transition-state theory on rev-vdW-DF2//r2SCAN+rVV10 (no better than guessing on published processes) run on bare (110) face of NiAl vs. amorphous SiO₂ with 4.1 OH per nm², initial uptake of MoCl5 with no inhibitor, 10 Pa precursor partial pressure (remark: this method missed its lab check on sticking probabilities; first steps on ideal surfaces, not a film's selectivity; one patch of a glass that a learned potential made; the slab has a lower form; this approach missed its lab check on selectivity; uptake on NiAl(110) may be too high; uptake on SiO2 may be too low) finished: log10 of the uptake rate on NiAl(110) over that on SiO₂ at 250 °C = 2.0, log10 of the uptake rate on NiAl(110) over that on SiO₂ at 400 °C = 2.5, log10 of the uptake rate on NiAl(110) over that on SiO₂ at 550 °C = 2.8